Calculations on TiPbNa2O4 [I-4m2] with DFT-PBE yield a harmonic average of the effective mass of holes over crystal directions of 0.854 m_e. With PW91, we obtain for TaScBa2O6 [P4/mmm] a harmonic average of the effective mass of holes over crystal directions of 1.624 m_e.